Calculated properties

r2SCAN meta-GGA run on monoclinic rubidium silver palladium oxide (Rb3AgPdO4) (C2/m) finished: crystal density = 5.06 g/cm³, energy relative to the most stable decomposition products = 15 meV atom⁻¹, cohesive energy E_c = 3.30 eV/atom
r2SCAN meta-GGA run on monoclinic Sc2K4Si2O9 (C2) finished: calculated band gap E_g = 4.23 eV
r2SCAN meta-GGA run on TiNbAl2 (P4/mmm) finished: crystal density = 4.97 g/cm³, energy relative to the most stable decomposition products = -6 meV atom⁻¹, cohesive energy E_c = 5.00 eV/atom, density of states at the Fermi energy = 0.52 per eV per atom
a calculation of effective masses (r2SCAN on HSE06's structure, without spin-orbit coupling) run on orthorhombic sodium calcium silver antimonide (NaCa2AgSb2) (Pmn2_1) finished: avg. m_h* = 0.32 m₀, electron DOS mass = 0.56 m₀, lightest principal electron mass = 0.21 m₀, electron effective mass in the heaviest direction = 0.90 m₀, energy of the next band above the CBM at the same k-point, relative to the CBM = 0.83 eV, density of states effective mass of holes m_dh = 0.42 m₀
HSE06 hybrid DFT run on monoclinic NO2BrF6 (C2/m) finished: calculated direct gap E_g^dir = 4.03 eV
r2SCAN meta-GGA run on BaInBi (P3m1) finished: calculated direct gap E_g^dir = 0.65 eV
DFT (PBEsol) run on Pt3TlP (P4mm) finished: calculated band gap E_g = 0.00 eV
anisotropic Eliashberg theory in PBEsol run on tetragonal rhodium hydride (Rh2H3) (P-4m2) finished: superconducting critical temperature T_c (anisotropic Migdal–Eliashberg) = 1.1 K
r2SCAN meta-GGA run on tetragonal sodium nickel selenide (NaNiSe) (P4/nmm) finished: average volume per atom = 17.8 Å³/atom
r2SCAN+U run on orthorhombic copper chromium oxide (CuCrO2) (Pnma) finished: effective mass of electrons = 2.12 m₀
r2SCAN meta-GGA run on triclinic SnPO3F (P1) finished: optical dielectric constant calculated with r2SCAN = 2.75
r2SCAN meta-GGA run on BeSc2S4 (P-3m1) finished: enthalpy of formation = -1.81 eV/atom